Simulation summary

[r²SCAN] triclinic Pt8Al2Si (P-1): lattice constant a = 3.958 Å, lattice constant b = 5.440 Å, lattice constant c = 8.307 Å
[r²SCAN+D3(BJ)] monoclinic NbW2S5Te (Cm): lattice constant a = 12.74 Å, lattice constant b = 3.296 Å, lattice constant c = 9.977 Å, β of the conventional cell = 122.0 °